First-principles data

With r²SCAN shifted to the HSE06 gap, we obtain for CuSScSe [C2/m, #12] a n(0) of 2.96, an electronic part of the relative permittivity (εel) of 8.74, a refractive index at a wavelength of 589 nm of 3.59, a zero-frequency electronic birefringence Δn(0) of 0.099, a birefringence (λ = 589 nm) of 0.254 and a photon energy hν at the 1 per micron onset of direct absorption of 2.14 eV.